Calculations on α-rhombohedral B with PBEsol yield a hole mass (harmonic mean over directions) of 0.277 m_e. As measured, B (β-rhombohedral, R-3m) has a hole mass of 1.8 m_e.
Calculations on CdPbO2 (space group Pmm2, #25) (under an applied pressure of 8 GPa) with LDA yield a mean electron mass of 0.39 m_e.
Calculations on Y4AlS3 (space group I4/mmm) with r2SCAN+SOC yield an energy of formation of -1.82 eV/atom.
Calculations on Co4AgRu5 (space group P4/mmm, #123) (uniaxially strained by -2% along [100]) with r2SCAN yield a computed band gap of 0.00 eV.
With mBEEF, we obtain for WSi2 (space group Pnma) (+1.6% biaxial strain in the (001) plane, other dimensions held) a density of states within about 0.4 eV of the Fermi level of 0.099 states/eV per atom.
With r2SCAN, we obtain for VWZn (space group P3m1, #156) a volume of 14.4 Å³/atom.
Calculations on YGaI2Cl2 (space group P-1, #2) (under biaxial strain of +1% in the (001) plane) with HSE06 (remark: doubtful) yield a mean electron mass of 1.28 m_e.
Calculations on ScSeTe (space group P-1, #2) with PBEsol yield a lowest optical phonon at the zone centre (negative if imaginary) of 59.41 cm⁻¹.